crystal	system	functional	remark	result
low-density a-InGaZnO<sub>4</sub> (ρ = 4.75 g/cm³)	O atom (bonded to 1 In, 1 Ga and 2 Zn; 3.18 Å from the defect) at an O vacancy holding one H (charge -1; as H on metal; the missing O was bonded to 1 In, 1 Ga and 2 Zn; nearest metals Zn at 1.7 Å, Ga at 2.0 Å, Zn at 2.3 Å, In at 2.5 Å and Zn at 3.2 Å)	LAK on r2SCAN geometries	such values missed their lab check; a learned potential made the glass; it may ionize in a larger cell; metals trap two of the electrons, and in HSE06 such forms are almost never as stable as charge +1; the sign means little, as η is near 1	¹⁷O quadrupole coupling constant (C_Q) 2.38 MHz
(101)-oriented α-cristobalite SiO<sub>2</sub> with a starting surface fluorine density of 4.9 atoms/nm² and HF then adsorbed to 4.9 molecules/nm²	removal of one surface atom as SiF4(g), surface area of 1.63 nm² per cell	RPBE//r2SCAN+rVV10	not checked against measurements; a rebuilt layer, which a real surface needn't reach; an upper bound	ΔE<sub>removal</sub> at the most favorable site found, with any ligands drawn from the surface 1.10 eV